DFT results

* hydroxylated m-ZrO2(-111) with 4.5 bridging OH/nm², reaction O-[C3H9Si]* + Zr(NMe2)4 → O-Zr(NMe2)3* + [C3H9Si]NMe2 (Zr(NMe2)4 = tetrakis(dimethylamido)zirconium) at a full inhibitor layer of (dimethylamino)trimethylsilane (bound by SiMe3(NMe2) + H* → SiC3H9* + C2H7N; 3.0 per nm²), less one molecule per cell,, in-plane cell area 1.33 nm², pressure of the gas 10 Pa: transition-state theory on rev-vdW-DF2//r2SCAN+rVV10 (remark: not checked against measurements; from a constrained structure, not a true saddle; the top may be a constrained point on the way into the layer; with estimated vibrations) log10 of the forward rate constant from the adsorbed state (s⁻¹) at 250 °C -0.4
* amorphous Ta2O5 with 4.7 OH/nm², reaction O-H* + Hf(MeCp)2Me(OMe) → O-Hf(MeCp)2Me* + MeOH (Hf(MeCp)2Me(OMe) = methoxo(methyl)bis(methylcyclopentadienyl)hafnium), in-plane cell area 1.27 nm², pressure of the gas 10 Pa: transition-state theory on optB88-vdW//r2SCAN+rVV10 (remark: r2SCAN+rVV10 missed its lab check on sticking probabilities; one patch of a glass that a learned potential made; the adsorbed molecule has a nearly broken bond; the slab has a lower form; with estimated vibrations) log10 of the forward rate constant from the adsorbed state (s⁻¹) at 250 °C 6.5
* low-density a-InGaZnO4 model with ρ = 4.75 g·cm⁻³, O atom (bonded to 2 In and 1 Ga; 3.44 Å from the defect) at interstitial H (charge -1; as a hydroxyl; nearest metals Zn at 2.5 Å, In at 2.8 Å, Ga at 2.9 Å, In at 2.9 Å and Ga at 3.5 Å): HSE06 on r2SCAN geometries (remark: such values missed their lab check; a learned potential made the glass; it may ionize in a larger cell; metals trap two of the electrons, and in HSE06 such forms are almost never as stable as charge +1; includes a lasting rearrangement of the glass) ¹⁷O C_Q 4.45 MHz
* Mn single atom + V_Se(top) + V_Se(bottom), same column, in free-standing 1H-MoSe2 monolayer: RPBE on r2SCAN+rVV10 geometries (remark: not checked against measurements; the top is a crossing of two electronic states; assumes that the spin changes freely) through-plane migration barrier across the sheet from the landing site 2.06 eV
* titanium mononitride in #225, [011]-oriented step edge on the (100) face, vicinal (3 -1 1), terrace width = 4.5 Å, step height = 1 layer, unreconstructed, minimum-energy edge termination (PBEsol, midpoint μ), CN_min = 3 (N), N excess vs bulk + terraces = 0.5 atoms/period: PBEsol relaxation-induced lowering of the step energy E_step per repeat unit along the edge 654 meV, broken-bond count per step-edge repeat length (terrace contribution subtracted, neighbour cut-off 2.53 Å) 2, unit cell length along the step edge 2.98 Å, h_step 2.11 Å
* bixbyite In2O3 in Ia-3, Te on O's site, charge 0, atom: In with 5 O at 2.05 to 2.57 Å and 1 Te at 2.52 Å, 2.5 Å from the defect: r²SCAN QTAIM atomic charge of In in the ground state 1.69 e, change in In Bader charge relative to the perfect crystal -0.24 e
* a-In–Ga–Zn–O with cation ratio In:Ga:Zn = 4:1:1, In atom (bonded to 6 O at 2.07 to 2.49 Å), pristine, quenched model 4: HSE06 on r2SCAN geometries (remark: such values missed their lab check, which had only other elements; a learned potential made the glass) ¹¹⁵In C_Q 229 MHz
* gaseous AsMe2(iPr), name: isopropyldimethylarsine: r2SCAN-D4//ωB97X-D3(BJ) (remark: this method's mean absolute error is over its lab check's limit) first vertical ionization energy 8.26 eV
* CuAu-I ordered In0.5Ga0.5As, Pt_{Ga}, net magnetization 0 μB (q = +1), 1 μB (q = 0): r²SCAN (remark: the spin is unsure; such values missed their lab check) emission FWHM at 0 K for electron capture in charge state +1 0.08 eV
* zinc-blende ZnTe, Ni_{i}: G0W0 from r2SCAN + r2SCAN+rVV10 relaxation energies (remark: a lower state may be missing; spin-orbit coupling matters here, and is left out; less sure for a partly filled d or f shell; a doubtful quasiparticle; not converged with the cell's size; not checked against measurements) (+/0) donor level above the valence band 1.09 eV
* bare tungsten(110), (cyclopentadienyl)tris(dimethylamido)hafnium adsorbed on a full inhibitor layer of C6H6 (bound by C6H6 → C6H5* + ½ H2; 2.7 per nm²), 1.48 nm² periodic slab model: rev-vdW-DF2//r2SCAN+rVV10 (remark: not checked against measurements) adsorption energy for molecular (undissociated) adsorption, negative if favorable -0.79 eV
* amorphous HfO2 with 6.7 OH/nm², reaction O-H* + SiMe2(nBu)(NMe2) → O-SiMe2(nBu)* + HNMe2 (SiMe2(nBu)(NMe2) = butyl(dimethylamino)dimethylsilane), in-plane cell area 1.19 nm², pressure of the gas 10 Pa: transition-state theory on r2SCAN+rVV10 (remark: this method missed its lab check on sticking probabilities; crowded by its periodic images; one patch of a glass that a learned potential made) log₁₀ of the net reaction rate per surface site (s⁻¹) at 150 °C, side reactions ignored -2.3, log₁₀ of the net reaction rate per surface site (s⁻¹) at 250 °C, side reactions ignored -2.7, log₁₀ of the net reaction rate per surface site (s⁻¹) at 350 °C, side reactions ignored -2.9, log₁₀ of the net reaction rate per surface site (s⁻¹) at 450 °C, side reactions ignored -3.1